| Crystal | Space group | Theory | Volume [Å³/atom] |
|---|---|---|---|
| GaTi₃B | Pm3̄m | HSE12 | 15 |
| ZnAl2SiN4 | Pm | MS1 | 10 |